DFT results

Calculations on a Si vacancy with added 3 H near the interface of Si3N4 on Si(001) (1.2 Å from interface 1 on the Si side) with DFT-HSE06 (remark: one site in one model; includes a wider rearrangement of the stack; its rebonding leaves an atom further out short of a bond; not checked against measurements) yield a total binding energy with respect to 3 isolated H atoms (positive = stable), with the charge state held at 0 of 8.24 eV.

With HSE06 ΔSCF on r2SCAN geometries, we obtain for the Si_{Hf}–Ta_{Hf} pair in hafnium zirconate (Pc) (polar orthorhombic phase, Hf and Zr in alternate (001) planes, charge -1, atom: O with 1 Ta at 1.93 Å, 2 Zr at 2.12 to 2.22 Å and 1 O at 2.44 Å, 1.9 Å from the defect) (remark: such values missed their lab check) an O 1s core-level shift relative to the same site in the perfect crystal of -0.67 eV and an O 1s core-level binding energy shift relative to the average over O sites in the perfect crystal of -0.42 eV.

Calculations on the elementary step CH3CH2OH* → CH2CH2OH* + H* on Rh(111) precovered with 1.9 cyclopentadienyl groups per nm² (lateral cell area: 1.57 nm²) with optB88-vdW//rev-vdW-DF2 (remark: the same calculation in rev-vdW-DF2 missed its lab check on clean surfaces' barriers; any barrier to entering the layer is left out) yield a transition-state energy relative to the gas-phase reactant of 0.11 eV.

Calculations on the Ta_{Hf}–H_{i} pair in o-hafnium dioxide (Pca2_1) (charge 0, C1 symmetry, local vibrational mode: the highest of 3, mainly a stretch of Ta-H) with DFT-r2SCAN yield a H→D isotope shift of the defect's harmonic vibrational frequency of -530.3 1/cm and a harmonic frequency ratio r = ω(H)/ω(D) for deuterium substitution of the defect's hydrogen of 1.405.

Calculations on InAlP2:Mg (P-4m2, [Mg] = 3.4×10²⁰ cm⁻³, 3.12% of In sites) (long-range-ordered alloy, regularly spaced neutral dopants, constrained to the pristine r2SCAN cell, no SO coupling) with LAK on r2SCAN geometries (remark: not checked against measurements) yield a number of free holes contributed by each dopant atom of 1.

With DFT-r2SCAN, we obtain for a Ga vacancy with added H near the interface of Al2O3 on GaN(0001) (depth 3.4 Å in the GaN, Ga-polar (0001) face against Al2O3, interface 1) (remark: one site in one model; the defect moves or rebonds away from this site; includes a wider rearrangement of the stack; not checked against measurements) an E_bind(H) referenced to H interstitial 5.1 Å deep in GaN, E_F at valence-band maximum of GaN, positive for binding of 1.68 eV and an E_bind(H) w.r.t. H_i 5.1 Å into GaN, positive if bound, E_F = E_midgap of GaN of 3.30 eV.

Calculations on the SiHCl3* → SiCl3* + H* elementary reaction on Si-terminated IrSi ((011) facet, axes b < a < c) with an Ir precoverage of 19.1 per nm² (lateral cell area: 1.57 nm²) with rev-vdW-DF2 (remark: this method missed its lab check on clean surfaces' barriers; further bonds break past the saddle) yield a transition-state energy relative to the gas-phase reactant of -0.40 eV.

Calculations on a near-interface C_Si defect in Al2O3/4H-SiC(0001) (Si face ((0001)) of 4H-SiC in contact with Al2O3, interface 1, 1.0 Å in on the 4H-SiC side, 3 C + 1 O neighbours bonded) with TASK (remark: one site in one model; includes a wider rearrangement of the stack; the same calculation in HSE06 missed its lab check) yield a U_eff = E(q+1) + E(q−1) − 2E(q) at q = +1 of 0.60 eV and a U_eff = E(q+1) + E(q−1) − 2E(q) at q = 0 of 3.61 eV.